Simulation summary

With rev-vdW-DF2, we obtain for tetragonal S1 Se1 Sn1 in #115 a C44 of 11.77 GPa and a Voigt-Reuss-Hill Poisson ratio ν$_{VRH}$ of 0.302.